First-principles data

Task: estimate the r²SCAN result for Ti substituting for Si at the Σ5 (210)[001] symmetric tilt grain boundary in fluorite NiSi₂ (substituting on the most open Si site, one solute atom per 1.30 nm²) (remark: not checked against measurements).
Answer: solute segregation energy, referenced to a substitutional site in bulk NiSi₂ (negative values favour segregation) -0.22 eV

Task: estimate the r²SCAN result for Sb substitution for Si at the Si-terminated NiSi₂(111) ∥ N-terminated TiN(111) CSL interface (substituting on the most open Si site, one solute atom per 0.88 nm², matched at 7:12 surface cells, rotated by 10.9°, TiN strained by -2.8% and -2.8%) (remark: not checked against measurements; an idealized interface, with no sites tried inside the TiN).
Answer: solute segregation energy, referenced to a substitutional site in bulk NiSi₂ (negative values favour segregation) -1.23 eV